Formula, System, Functional, Remark, Result
a free-standing (001) film of 8 cation layers cut from tetragonal (P42/nmc) HfO2, "indexed on a 3.6 × 3.6 × 5.2 Å cell, with 2 H2O taken up on each face per 25 Å² cell", LDA on r²SCAN+rVV10 geometries, not checked against measurements; it may have no barrier to the lower form; sensitive to the arrangement of H; only metastable, absolute value of the vacuum-level discontinuity across the film 0.00 eV
isolated slab with 8 metal-atom layers built from bulk P21/c ZrO2 in the (-101) orientation, with 3 adsorbed HCl per face in a 35 Å² surface unit cell, r²SCAN+rVV10, not checked against measurements; sensitive to the arrangement of H, "absolute value of the vacuum-level discontinuity across the film 0.01 eV; ionization energy shift with respect to the bare film (referenced to the bulk band edge, average of both faces) 1.82 eV"